First-principles data

| Compound | Space group | System | Functional | Result |
|---|---|---|---|---|
| Si(100)-(2×1), with one NH2 and one H on each dimer, and every NH2 on the same side of the row | - | F atom (bonded to Si; 0.1 Å above the adsorbate-free surface's top heavy atom; one of 3 alike) of intact adsorbed SiF4, coverage 0.85 per nm² | r²SCAN+rVV10 | bond length F-Si 1.61 Å |
| HfSiO4 | I41/amd | F on O's site next to Y on Hf's site, charge 0, Cs symmetry | RPBE at r²SCAN's lattice | bond length F-Si (at the defect) 1.662 Å |